formula & case & method & result \\
\hline
(010)-oriented 180° domain boundary in polar orthorhombic ZrO2, space group Pca2_1 & with the tetragonal pattern reversed and the polar layers in register, which is locally Pbca, at +1% biaxial strain across the polar axis & r²SCAN+rVV10 & average bond length of Zr in the domain interior 2.170 Å; mean Zr bond length at the domain wall 2.168 Å; d_mean(Zr) at the domain-wall-motion transition state 2.212 Å \\
the 180° domain wall on (010) in polar orthorhombic (Pca21) Hf0.5Zr0.5O2 & with the tetragonal pattern reversed and the polar layers shifted by half a cell, cations ordered in planes that alternate along a & r²SCAN+rVV10 & average bond length of Zr in the domain interior 2.159 Å; average bond length of Hf in the domain interior 2.144 Å; mean Hf bond length at the domain wall 2.145 Å; mean Zr bond length at the domain wall 2.160 Å; d_mean(Hf) at the domain-wall-motion transition state 2.157 Å; d_mean(Zr) at the domain-wall-motion transition state 2.177 Å \\